monoclinic BaSnCuSe3 (P21/m) (biaxial ε_∥ = +2%, (010) plane) was studied in DFT-PBEsol, where its density of states within about 0.4 eV of the Fermi energy equals 0.465 states/eV per atom, its strain-induced change in total energy equals 3.765 meV per atom and its mean in-plane stress (negative in compression) equals 1.040 GPa.